Simulation summary

germanium disulphide (P4$_2$/nmc), substitutional Ru impurity at the Ge site (Ru$_{Ge}$), 1 in 8 by r²SCAN+D3(BJ) → calculated E$_{gap}$ (HOMO-LUMO) 0.000 eV
Ba4 Ga8 P1 Se15 (P2) by HISS → calculated E$_{gap}$ (HOMO-LUMO) 1.413 eV, max. atomic spin moment m$_s$ 0.472 μB
Ag2SnSiTe4 (Fmm2) by LDA → calculated E$_{gap}$ (HOMO-LUMO) 0.096 eV
Al3 In4 Sb7 (Cm), substitutional Se impurity at the Sb site (Se$_{Sb}$) (site 7 of 7), 1 in 21 by r²SCAN+SOC → calculated E$_{gap}$ (HOMO-LUMO) 0.000 eV